crystal & system & method & remark & initial-state O 1s core-level shift (CLS) from the mean O binding energy in the defect-free film [eV] & initial-state O 1s core-level shift (CLS) from the same atom's binding energy in the pristine structure [eV] \\
\hline
a-InGaZnO$_{4}$ at a low density of 5.53 g/cm³ & O atom (bonded to 3 In and 1 Zn; 3.10 Å from the defect) at an O vacancy holding two H (charge +2; as one H on metal and a hydroxyl; the missing O was bonded to 2 In, 1 Ga and 1 Zn; nearest metals Ga at 1.7 Å, Zn at 2.0 Å, In at 2.6 Å, In at 2.9 Å and Ga at 3.1 Å) & DFT-r2SCAN & not checked against measurements; a learned potential made the glass; without the cell's charged background, about 0.2 eV higher per unit of positive charge; with the core hole its sign may differ & 0.01 & -0.04 \\
a-In–Ga–Zn–O with cation ratio In:Ga:Zn = 1:1:2 & O atom (bonded to 1 Ga and 3 Zn; 2.91 Å from the defect) at interstitial H (charge -1; as H on metal; nearest metals Zn at 1.7 Å, In at 1.9 Å, Zn at 2.3 Å, Zn at 2.9 Å and Ga at 3.1 Å) & DFT-r2SCAN & not checked against measurements; a learned potential made the glass; usually not the lowest form at this charge; includes a lasting rearrangement of the glass; without the cell's charged background, about 0.2 eV higher per unit of positive charge; with the core hole its sign may differ & -0.25 & -0.07 \\
a-In–Ga–Zn–O with cation ratio In:Ga:Zn = 4:2:3 & O atom (bonded to 2 In and 2 Zn; 3.63 Å from the defect) at interstitial H (charge -1; as a hydroxyl; nearest metals Zn at 2.4 Å, In at 2.6 Å, In at 2.6 Å, In at 3.0 Å and In at 3.0 Å) & DFT-r2SCAN & not checked against measurements; a learned potential made the glass; it may ionize in a larger cell; metals trap two of the electrons, and in HSE06 such forms are almost never as stable as charge +1; includes a lasting rearrangement of the glass; without the cell's charged background, about 0.2 eV higher per unit of positive charge; with the core hole its sign may differ & 0.13 & -0.05 \\
amorphous In-Ga mixed oxide with a molar In-to-Ga ratio of 3:1 & O atom (bonded to 4 In; 3.27 Å from the defect) at interstitial H (charge +1; as a hydroxyl; nearest metals Ga at 2.3 Å, In at 2.6 Å, In at 2.8 Å, In at 3.0 Å and In at 3.0 Å) & DFT-r2SCAN & not checked against measurements; a learned potential made the glass; without the cell's charged background, about 0.2 eV higher per unit of positive charge; with the core hole its sign may differ & 0.15 & -0.01 \\
a-In–Ga–Zn–O with cation ratio In:Ga:Zn = 1:3:2 & O atom (bonded to 3 In and 1 Ga; 3.92 Å from the defect) at an O vacancy (charge 0; the missing O was bonded to 1 In and 3 Ga; nearest metals Ga at 1.4 Å, Ga at 1.5 Å, Ga at 2.4 Å, In at 2.4 Å and Ga at 3.2 Å) & DFT-r2SCAN & not checked against measurements; a learned potential made the glass; with the core hole its sign may differ & 0.09 & -0.11 \\
a-In–Ga–Zn–O with cation ratio In:Ga:Zn = 2:1:1 & O atom (bonded to 1 In, 1 Ga and 1 Zn; to 2 In and 1 Ga without the defect; 2.13 Å from the defect) at an O vacancy (charge +2; the missing O was bonded to 2 Ga and 1 Zn; nearest metals Zn at 2.0 Å, Ga at 2.2 Å, Ga at 2.3 Å, Ga at 2.5 Å and Ga at 3.3 Å) & DFT-r2SCAN & not checked against measurements; a learned potential made the glass; without the cell's charged background, about 0.2 eV higher per unit of positive charge; with the core hole its sign may differ & 0.17 & 0.80 \\
amorphous In-Ga-Zn oxide (In:Ga:Zn = 2:1:2) & O atom (bonded to 1 In, 1 Ga and 2 Zn; 2.95 Å from the defect) at an O vacancy holding two H (charge 0; as two H on metals; the missing O was bonded to 2 In, 1 Ga and 1 Zn; nearest metals Zn at 1.9 Å, In at 2.2 Å, Ga at 2.3 Å, In at 2.6 Å and Zn at 3.1 Å) & DFT-r2SCAN & not checked against measurements; a learned potential made the glass; includes a lasting rearrangement of the glass; with the core hole its sign may differ & 0.27 & 0.03 \\
amorphous In-Zn mixed oxide with a molar In-to-Zn ratio of 1:2 & O atom (bonded to 2 In and 1 Zn; to 3 In and 1 Zn without the defect; 3.18 Å from the defect) at an O vacancy holding one H (charge +1; as H on metal; the missing O was bonded to 3 In and 1 Zn; nearest metals Zn at 2.1 Å, In at 2.1 Å, In at 2.6 Å, In at 3.1 Å and In at 3.2 Å) & DFT-r2SCAN & not checked against measurements; a learned potential made the glass; without the cell's charged background, about 0.2 eV higher per unit of positive charge; with the core hole its sign may differ & -0.16 & -0.18 \\